| compound | space group | theory | result |
|---|---|---|---|
| Cu2Zn3(AsO4)4 | P1, #1 | r²SCAN | average Bader volume of Cu 10.3 Å3; average Bader volume of Zn 9.7 Å3; average Bader volume of As 7.6 Å3; average Bader volume of O 14.3 Å3 |
| Y6Fe2Al | Immm, #71 | r²SCAN | formation enthalpy -0.1 eV atom⁻¹ |
| ZnFe2Cl8 | C2/m, #12 | r2SCAN+U+rVV10 | average on-site plus induced spin moment μ_s per Fe 5 μB |
| Mg6Au5 | Immm, #71 | r²SCAN | real dielectric function ε_1(633 nm) -22; imaginary relative permittivity (2nk) at 633 nm 14 |
| Cs3Sn2Br3Cl4 | Immm, #71 | HSE06 | theoretical smallest direct band-gap energy E_g,dir 1.39 eV; theoretical E_g^SOC 1.25 eV; theoretical SOC-corrected minimum direct gap 1.25 eV |
| La4CSb2 | I4/mmm | r2SCAN+rVV10 | small-sphere absorption in water over the 400–700 nm range 14 μm²/μm³; small-sphere absorption in water over the 700–1350 nm range 11 μm²/μm³ |
| Zr3NbZn2 | P4/mmm, #123 | r²SCAN | Zn quadrupolar coupling magnitude 2.47 MHz; highest Zn NQR frequency 0.742 MHz |
| Fe2Pt3Au | P4/mmm, #123 | r²SCAN | N(E_F) including spin-orbit coupling 0.67 per eV per atom |
| Cu5ZnGa2 | I4/mmm, #139 | r²SCAN | intensity reflection coefficient at 450 nm 60 %; intensity reflection coefficient at 550 nm 73 %; intensity reflection coefficient at 633 nm 73 %; intensity reflection coefficient at 650 nm 73 % |
| K4Ac3PuS8 | R-3m, #166 | r2SCAN+rVV10 | Pu-projected spin moment magnitude from a calculation with spin-orbit coupling 4.61 μB; net spin moment μ_S from a spin-orbit calculation 4.85 μB per formula unit |
| CuNiCo4S8 | F-43m | r²SCAN | largest spin magnetic moment in an atom-centered sphere 0.75 μB |
| LaAl(BO3)2 | R-3, #148 | r²SCAN | 11 component of the elastic stiffness tensor in Voigt notation 346 GPa; 12 component of the elastic stiffness tensor in Voigt notation 126 GPa; 13 component of the elastic stiffness tensor in Voigt notation 108 GPa; 33 component of the elastic stiffness tensor in Voigt notation 179 GPa; 44 component of the elastic stiffness tensor in Voigt notation 46.5 GPa; 14 component of the elastic stiffness tensor in Voigt notation 21.7 GPa |
| Y5Ru4Ag | P4/mmm, #123 | r²SCAN | wavelength at the reflectance minimum 420 nm; reflectivity at the dip wavelength 36 % |
| C14H10ClN3O4 | P-1 | r2SCAN+rVV10 shifted to the HSE06 gap | real part of the refractive index at 589 nm with the electric field 34° off the b axis 1.56; index of refraction at 50° to the a-axis for a wavelength of 589 nm 2.00; refractive index at 43° from [001] at a wavelength of 589 nm 2.34 |
| YTaPd6 | P4/mmm | r²SCAN | color coordinate L* 83; color coordinate a* -3; CIELAB b* 3; chroma (C*_ab) 4 |
| LuCuOS | P4/nmm | r²SCAN | convex hull distance ΔE_hull 61 meV/atom; energy of cohesion 5.69 eV atom⁻¹; density ρ 8.17 g/cm3 |
| CaCrO(PO4) | C2/c, #15 | r2SCAN+U | Néel temperature T_N 39 K; molecular-field ordering temperature 149 K; Weiss temperature θ_W -145 K; spin-wave bandwidth 26 meV; max. magnon speed 13 km s⁻¹; smallest spin wave velocity 1.9 km s⁻¹ |
| YInSnCl6 | P312, #149 | r2SCAN+rVV10 | 4d orbital population per Y atom (occupied states) 1.6; 5s orbital population per In atom (occupied states) 2.0; occupied In 5s band centre relative to the VBM -1.97 eV; 5p orbital population per In atom (occupied states) 0.7; 5s orbital population per Sn atom (occupied states) 2.0; occupied Sn 5s band centre relative to the VBM -4.72 eV |
| Mg30FeAlO32 | P4/mmm | r2SCAN+U | mean atomic volume 9 Å3/atom |
| MnPtGa | P-62m | r²SCAN | average Bader volume of Mn 11.2 Å3; average Bader volume of Pt 21.0 Å3; average Bader volume of Ga 13.2 Å3 |
| NiGePoO | P4/nmm, #129 | r2SCAN+rVV10 | Ni-projected spin moment magnitude from a calculation with spin-orbit coupling 0.24 μB; net spin moment μ_S from a spin-orbit calculation 0.26 μB per formula unit |
| Mg2As2O5 | P-1, #2 | r²SCAN | mean Bader charge on magnesium atoms 1.76 e; mean Bader charge on arsenic atoms 1.77 e; mean Bader charge on oxygen atoms -1.41 e |
| Ac2RhCl | R-3m, #166 | r2SCAN+rVV10 | nearest-neighbour Ac–Rh distance 2.95 angstrom; nearest-neighbour Ac–Cl distance 3.39 angstrom |
| V5O12 | P2_1/c, #14 | r2SCAN+U | 11 component of the elastic stiffness tensor in Voigt notation 119 GPa; 12 component of the elastic stiffness tensor in Voigt notation 47.5 GPa; 13 component of the elastic stiffness tensor in Voigt notation 17.5 GPa; 22 component of the elastic stiffness tensor in Voigt notation 123 GPa; 23 component of the elastic stiffness tensor in Voigt notation 17.1 GPa; 33 component of the elastic stiffness tensor in Voigt notation 64.4 GPa |
| SrBi3O4Cl3 | I4mm, #107 | r2SCAN+rVV10 | mean atomic volume 19 Å3/atom |
| K4NdDy3Te8 | R-3m, #166 | r2SCAN+rVV10 | electron density-of-states effective mass 1.1 m_0; CB effective density of states at 300 K 3e+19 cm^-3; gap to the next-higher conduction band 0.00 eV; valence-band hole effective mass 0.51 m_0; hole DOS mass m_dh 1.0 m_0; valence band effective density of states N_v at 300 K 2.5e+19 cm^-3 |
| Nb3FeRu2 | Cmmm, #65 | r²SCAN | resistivity × MFP, worst axis 22.9 ×10⁻¹⁶ Ω m² |
| Ta6Mo2Os | C2/m | r²SCAN | imaginary part of the interband dielectric function at 0.5 eV 62; imaginary part of the interband dielectric function at 0.75 eV 32; imaginary part of the interband dielectric function at 1 eV 23; imaginary part of the interband dielectric function at 1.25 eV 24; imaginary part of the interband dielectric function at 1.5 eV 33; imaginary part of the interband dielectric function at 2 eV 27 |
| La2Bi4O9 | C2, #5 | r²SCAN | electron band mass 1.40 m_0 |
| Ba3In9Bi2 | Immm, #71 | r²SCAN | 11 component of the elastic stiffness tensor in Voigt notation 57.4 GPa; 12 component of the elastic stiffness tensor in Voigt notation 31.8 GPa; 13 component of the elastic stiffness tensor in Voigt notation 29.3 GPa; 22 component of the elastic stiffness tensor in Voigt notation 54.5 GPa; 23 component of the elastic stiffness tensor in Voigt notation 25.1 GPa; 33 component of the elastic stiffness tensor in Voigt notation 56.2 GPa |
| MgCo6Ge6 | Immm, #71 | r²SCAN | real dielectric function ε_1(633 nm) 3.6; imaginary relative permittivity (2nk) at 633 nm 14 |
| AgCrSnSe2S2 | Imm2, #44 | r²SCAN | modulus of rigidity 27.0 GPa; Young's modulus (Y) 71.7 GPa; Poisson's ratio 0.33; density ρ 5.34 g/cm3; modulus of hydrostatic compression 70.0 GPa; universal anisotropy factor A_U 0.64 |